Calculated properties

Calculations on orthorhombic Ti₃TaC₃ (space group Cmcm, No. 63) (biaxial ε∥ = -1.6%, (010) plane) with HSEsol+SOC yield a calculated band gap of 0.00 eV. With PBEsol, we obtain for tetragonal CaFeSb₂ (space group P4/nmm, No. 129) (at p = 3 GPa) an a of 4.221 Å, a c-axis length of 9.658 Å, a D_calc of 6.550 g/cc, an average nearest-neighbour interatomic distance of 2.790 Å, a min. Ca–1NN distance of 3.159 Å and a largest Ca–ligand distance in the first coordination shell of 3.227 Å. With PBEsol, we obtain for monoclinic MgHg₂Zn₃S₆ (space group Cm, No. 8) a D_calc of 5.203 g/cc, an average nearest-neighbour interatomic distance of 2.375 Å, an a of 20.68 Å, a unit-cell edge length b of 3.919 Å, a c-axis length of 6.410 Å and a β (conventional cell) of 90.22 °. With LDA, we obtain for rhombohedral Pt₂NiAl₄ (space group R-3m, No. 166) a calculated band gap of 0.00 eV. Calculations on triclinic H₃Se₂ (space group P1, No. 1) (at p = 2 GPa) with HSE06+D3 yield a calculated smallest direct gap of 3.715 eV. With PBEsol, we obtain for orthorhombic Mn₃B₄ (space group Immm, No. 71) a ΔEf of -0.46 eV/atom. Experimentally, Mn3B4 (Immm) has a formation enthalpy of -236.4 kJ/mol (orthorhombic, 298 K). Calculations on monoclinic Fe₅Si (space group C2/m, No. 12) (spin polarization neglected) with LDA yield a density of electronic states g(E) within roughly 0.2 eV on either side of the Fermi level of 1.516 states/eV per atom and a total energy with respect to the ferromagnetically initialised solution of 32.13 meV per Fe atom. With MACE-MPA-0 (machine-learned potential), we obtain for UAl2 (space group Fd-3m) a volume of 19.0 Å^3/atom. With rev-vdW-DF2, we obtain for Pu3Ga (space group P4mm) a calculated band gap of 0.00 eV. With PBEsol, we obtain for orthorhombic Cs₂GeClBr₃ (space group Immm, No. 71) (biaxial ε∥ = -2%, (001) plane) a reciprocal of the direction-averaged inverse hole effective mass of 0.130 m₀, a strain energy per atom of 4.852 meV/atom and an average in-plane normal stress (+ tensile, − compressive) of -1.096 GPa. With PBEsol, we obtain for monoclinic V₂FeCo₃ (space group C2, No. 5) (biaxial ε∥ = +3%, (001) plane) an a of 4.416 Å, a unit-cell edge length b of 7.822 Å, a c-axis length of 4.196 Å, a D_calc of 8.120 g/cc, an average nearest-neighbour interatomic distance of 2.427 Å and a min. Co–1NN distance of 2.405 Å. Calculations on monoclinic La₄IrO₇ (space group C2/m, No. 12) (uniaxial ε_[010] = -4.5%, ε⊥ = 0) with SevenNet-0 (machine-learned potential) yield a strain energy per atom of 23.15 meV/atom and a uniaxial stress σ (positive in tension) of -11.30 GPa. With AM05, we obtain for tetragonal PdPtAuZn (space group I4/mmm, No. 139) a volume of 14.8 Å^3/atom. With r2SCAN, we obtain for hexagonal Mg₂Lu₂O₅ (space group P6₃/mmc, No. 194) a reciprocal of the direction-averaged inverse hole effective mass of 1.637 m₀ and a median of the energy distribution of optical transitions of 9.711 eV. Calculations on Mn6Te5S (space group R3) (+1.6% uniaxial strain along [11-20], other dimensions held) with HSE06 yield an average nearest-neighbour interatomic distance of 2.782 Å, a min. Te–1NN distance of 2.840 Å and a largest Te–ligand distance in the first coordination shell of 3.078 Å. With r2SCAN, we obtain for orthorhombic Sc₃Se₂S (space group Immm, No. 71) an a of 3.811 Å, a unit-cell edge length b of 5.351 Å, a c-axis length of 11.54 Å, a D_calc of 4.585 g/cc and an average nearest-neighbour interatomic distance of 2.613 Å. With MS-B86bl, we obtain for Cu2MnGa (space group Fm-3m) (spins up-up-down-down) a maximum atom-resolved spin moment of 3.825 μ_B. With EV93, we obtain for rhombohedral TiIrO₃ (space group R3c, No. 161) a density of electronic states g(E) within roughly 0.2 eV on either side of the Fermi level of 0.555 states/eV per atom, a spin polarisation in the vicinity of the Fermi level of 95.31 % and a maximum atom-resolved spin moment of 0.632 μ_B. Calculations on tetragonal Nb₈Si (space group I4/mmm, No. 139) with r2SCAN (remark: doubtful: the cell is unstable against strain in DFT) yield a single-crystal elastic constant C11 of 169.1 GPa, a single-crystal elastic constant C12 of 236.0 GPa, a single-crystal elastic constant C13 of 138.3 GPa, a single-crystal elastic constant C33 of 230.9 GPa and a single-crystal elastic constant C44 of 46.63 GPa. Calculations on tetragonal Pt₃Ni (space group P4/mmm, No. 123) with PBEsol yield a total magnetic moment per atom of 0.38 μB per atom. Calculations on FeCo3Pt3 (space group Cm) with HISS yield a calculated band gap of 0.00 eV. With HSE06, we obtain for monoclinic HgMg₂Zn₂SeTe₄ (space group Cm, No. 8) a calculated band gap of 1.15 eV. With r2SCAN, we obtain for hexagonal Ta₃Hf₃GeSi₂ (space group P-62m, No. 189) a ΔEf of -0.45 eV/atom. With PBEsol, we obtain for ZrPdCuIn (space group P42/mmc) a volume of 16.8 Å^3/atom.